Calculated properties

WGaSi [Cmce, No. 64] was studied in r²SCAN, where its ΔEf equals -0.05 eV per atom.
Within r²SCAN, LaAg5In2 [Cm] is found to have a calculated electronic band gap of 0.00 eV.